DFT-r2SCAN run on Ca2BiO2(AsO4) (space group Cmc2_1) finished: bulk/shear modulus ratio = 2.20, P-wave velocity VP = 4.68 km/s, shear wave velocity = 2.49 km/s, mean acoustic wave velocity = 2.78 km/s, T_Debye = 338 K, κ_min = 0.90 W/mK
DFT-r2SCAN run on VP2 (space group C2/m) (remark: metallic, and in good metals electrons carry most of the heat) finished: bulk/shear modulus ratio = 1.23, P-wave velocity VP = 8.53 km/s, shear wave velocity = 5.33 km/s, mean acoustic wave velocity = 5.87 km/s, T_Debye = 732 K, κ_min = 1.9 W/mK